DFT results

[HSE] HgZnS2 [Pmn21], (100) surface, 9.8 Å film: nearest-neighbor distance averaged over all atoms = 2.358 Å, slab thickness d between the centres of the outermost atoms = 8.493 Å, min. internuclear distance = 2.269 Å
[r2SCAN+D3(BJ)] GaS [R-3m, #166], cobalt replacing gallium, 1 in 14: net spin magnetization integrated over the cell = 2 μB, largest single-site spin moment (m_max) = 1.968 μB
[HSE] Ca2Pd6Sb (100) surface [C2/m, #12], 9.5 Å film (remark: doubtful: it includes the strain energy of another functional's geometry): specific surface energy = 1.04 J/m^2
[GGA-PBEsol] MgHfAs2 [R3m, #160], bismuth replacing arsenic (site 1 of 2), 1 in 32: substitution energy = 1.61 eV